Formula & Case & Theory & Remark & Isotropic ⁶⁹Ga hyperfine coupling [MHz] & Principal ⁶⁹Ga hyperfine value (smallest in size) [MHz] & Principal ⁶⁹Ga hyperfine value (middle in size) [MHz] & Principal ⁶⁹Ga hyperfine value (largest in size) [MHz] \\
\hline
amorphous InGaZnO4 (a-InGaZnO4) & Ga atom (neighbours O at 1.86, 1.88 and 1.89 Å; H at 1.56 Å; nearest metal Ga at 3.05 Å; 1.56 Å from the defect) at an O vacancy holding two H (charge +1; as one H on metal and a hydroxyl; the missing O was bonded to 1 In and 2 Ga; nearest metals Ga at 2.0 Å, Ga at 2.2 Å, In at 2.3 Å, Zn at 2.9 Å and Zn at 3.0 Å) & HSE06 on r2SCAN geometries & not checked against measurements; a learned potential made the glass; it may ionize in a larger cell; this method's Ga and In couplings were 30 to 70% too small in two measured radicals; the isotropic part lacks core polarization; this form is never the stable one in HSE06 & 168 & 161 & 161 & 181 \\
In-Ga-Zn oxide (amorphous, 1:4:1 metal atomic ratio) & Ga atom (neighbours O at 1.88, 1.89 and 1.93 Å; nearest metal Zn at 2.98 Å; 1.85 Å from the defect) with the most spin in its sphere at an O vacancy (charge +1; the missing O was bonded to 1 In and 3 Ga; nearest metals Ga at 1.8 Å, Ga at 2.1 Å, Ga at 2.5 Å, In at 2.5 Å and Ga at 3.2 Å) & LAK on r2SCAN geometries & not checked against measurements; a learned potential made the glass; the isotropic part lacks core polarization; this form is never the stable one in HSE06 & 3574 & 3489 & 3492 & 3741 \\
amorphous indium-gallium oxide (1:5 In:Ga) & Ga atom (neighbours O at 1.89, 1.89 and 1.89 Å; nearest metal Ga at 3.03 Å; 2.33 Å from the defect) with the most spin in its sphere at an O vacancy holding one H (charge 0; as H on metal; the missing O was bonded to 3 Ga; nearest metals Ga at 1.6 Å, Ga at 1.9 Å, Ga at 2.3 Å, Ga at 3.4 Å and Ga at 3.6 Å) & r2SCAN & not checked against measurements; a learned potential made the glass; this method's Ga and In couplings were 30 to 70% too small in two measured radicals; the isotropic part lacks core polarization; this form is never the stable one in HSE06 & 3172 & 3092 & 3094 & 3329 \\
amorphous Ga2O3 (a-Ga2O3) & Ga atom (neighbours O at 1.91, 1.91, 1.93 and 2.00 Å; nearest metal Ga at 2.92 Å; 1.89 Å from the defect) with the most spin in its sphere at an O vacancy (charge +1; the missing O was bonded to 3 Ga; nearest metals Ga at 1.7 Å, Ga at 1.9 Å, Ga at 2.4 Å, Ga at 3.3 Å and Ga at 3.6 Å) & r2SCAN & not checked against measurements; a learned potential made the glass; this method's Ga and In couplings were 30 to 70% too small in two measured radicals; the isotropic part lacks core polarization; this form is never the stable one in HSE06 & 1145 & 1108 & 1110 & 1217 \\
amorphous In-Ga-Zn oxide (In:Ga:Zn = 5:1:6) & Ga atom (neighbours O at 1.82, 1.90, 1.94 and 1.96 Å; H at 1.78 Å; nearest metal Zn at 3.11 Å; 1.78 Å from the defect) at interstitial H (charge 0; as H on metal; nearest metals Ga at 1.8 Å, Zn at 2.6 Å, Zn at 2.7 Å, Ga at 2.7 Å and In at 3.1 Å) & r2SCAN & a learned potential made the glass; this method's Ga and In couplings were 30 to 70% too small in two measured radicals; the isotropic part lacks core polarization; this form is never the stable one in HSE06 & -145 & -119 & -156 & -161 \\
In-Ga-Zn oxide (amorphous, 1:2:1 metal atomic ratio) & Ga atom (neighbours O at 1.80, 1.85 and 1.89 Å; nearest metal Ga at 2.83 Å; 1.79 Å from the defect) with the most spin in its sphere at an O vacancy (charge +1; the missing O was bonded to 3 Ga; nearest metals Ga at 1.8 Å, Ga at 1.8 Å, Ga at 2.4 Å, Ga at 3.3 Å and Zn at 3.4 Å) & r2SCAN & not checked against measurements; a learned potential made the glass; this method's Ga and In couplings were 30 to 70% too small in two measured radicals; the isotropic part lacks core polarization; this form is never the stable one in HSE06 & 1176 & 1117 & 1120 & 1292 \\
In-Ga-Zn oxide (amorphous, 1:3:6 metal atomic ratio) & Ga atom (neighbours O at 1.85, 1.86 and 1.90 Å; nearest metal Zn at 3.08 Å; 2.06 Å from the defect) with the most spin in its sphere at an O vacancy (charge +1; the missing O was bonded to 1 In, 1 Ga and 1 Zn; nearest metals Ga at 2.1 Å, In at 2.1 Å, Zn at 2.5 Å, Zn at 3.2 Å and Ga at 3.4 Å) & r2SCAN & not checked against measurements; a learned potential made the glass; this method's Ga and In couplings were 30 to 70% too small in two measured radicals; the isotropic part lacks core polarization; this form is never the stable one in HSE06 & 2525 & 2458 & 2460 & 2656 \\
amorphous In-Ga-Zn oxide (In:Ga:Zn = 3:2:1) & Ga atom (neighbours O at 1.84, 1.87 and 1.87 Å; nearest metal Ga at 3.17 Å; 1.9 Å from the defect) with the most spin in its sphere at an O vacancy (charge +1; the missing O was bonded to 1 In, 1 Ga and 1 Zn; nearest metals Ga at 1.9 Å, Zn at 2.5 Å, In at 2.6 Å, In at 3.1 Å and Ga at 3.4 Å) & r2SCAN & not checked against measurements; a learned potential made the glass; it may ionize in a larger cell; this method's Ga and In couplings were 30 to 70% too small in two measured radicals; the isotropic part lacks core polarization; this form is never the stable one in HSE06 & 2493 & 2423 & 2424 & 2631 \\
In-Ga-Zn oxide (amorphous, 2:3:1 metal atomic ratio) & Ga atom (neighbours O at 1.78, 1.82 and 1.91 Å; nearest metal In at 3.09 Å; 1.77 Å from the defect) at an O vacancy (charge +1; the missing O was bonded to 2 In and 1 Ga; nearest metals In at 1.7 Å, Ga at 1.8 Å, In at 2.5 Å, Ga at 2.9 Å and Zn at 3.0 Å) & r2SCAN & not checked against measurements; a learned potential made the glass; this method's Ga and In couplings were 30 to 70% too small in two measured radicals; the isotropic part lacks core polarization; this form is never the stable one in HSE06 & 694 & 642 & 647 & 793 \\
amorphous gallium-zinc oxide (2:1 Ga:Zn) & Ga atom (neighbours O at 1.87, 1.87 and 1.87 Å; nearest metal Ga at 2.75 Å; 4.92 Å from the defect) with the most spin in its sphere at an O vacancy (charge +1; the missing O was bonded to 3 Ga; nearest metals Ga at 1.5 Å, Ga at 2.2 Å, Ga at 2.6 Å, Zn at 3.3 Å and Ga at 3.3 Å) & r2SCAN & not checked against measurements; a learned potential made the glass; this method's Ga and In couplings were 30 to 70% too small in two measured radicals; the isotropic part lacks core polarization; this form is never the stable one in HSE06 & 1545 & 1482 & 1483 & 1670 \\
In-Ga-Zn oxide (amorphous, 4:2:3 metal atomic ratio) & Ga atom (neighbours O at 1.90, 1.91, 1.92, 1.95 and 2.12 Å; nearest metal In at 3.16 Å; 4.94 Å from the defect) at an O vacancy (charge +1; the missing O was bonded to 1 In, 1 Ga and 1 Zn; nearest metals Ga at 1.7 Å, Zn at 1.9 Å, In at 2.1 Å, In at 3.2 Å and Ga at 3.3 Å) & HSE06 on r2SCAN geometries & not checked against measurements; a learned potential made the glass; this method's Ga and In couplings were 30 to 70% too small in two measured radicals; the isotropic part lacks core polarization; this form is never the stable one in HSE06 & 42.5 & 40.9 & 41.2 & 45.5 \\
amorphous gallium-zinc oxide (5:1 Ga:Zn) & Ga atom (neighbours O at 1.88, 1.89, 1.89 and 1.90 Å; nearest metal Ga at 2.96 Å; 2.02 Å from the defect) at an O vacancy holding one H (charge 0; as H on metal; the missing O was bonded to 3 Ga; nearest metals Ga at 1.7 Å, Ga at 1.8 Å, Ga at 2.0 Å, Ga at 3.2 Å and Ga at 3.5 Å) & HSE06 on r2SCAN geometries & not checked against measurements; a learned potential made the glass; this method's Ga and In couplings were 30 to 70% too small in two measured radicals; the isotropic part lacks core polarization; this form is never the stable one in HSE06 & 522 & 502 & 504 & 561 \\
amorphous Ga-Zn oxide (Ga:Zn = 1:1) & Ga atom (neighbours O at 1.81, 1.82 and 1.90 Å; nearest metal Zn at 2.72 Å; 1.73 Å from the defect) with the most spin in its sphere at an O vacancy holding one H (charge 0; as H on metal; the missing O was bonded to 2 Ga and 2 Zn; nearest metals Ga at 1.6 Å, Ga at 1.7 Å, Zn at 2.1 Å, Zn at 2.4 Å and Zn at 2.9 Å) & HSE06 on r2SCAN geometries & not checked against measurements; a learned potential made the glass; this method's Ga and In couplings were 30 to 70% too small in two measured radicals; the isotropic part lacks core polarization; this form is never the stable one in HSE06 & 820 & 779 & 780 & 901 \\